Calculated properties

compound & case & theory & remark & Bader charge of the Cr atom (defect charge -1) [e] \\
\hline
rhombohedral YOF & chromium at an interstitial site (Cr$_{i}$) & r²SCAN & may be far off, from a poor partition & 0.72 \\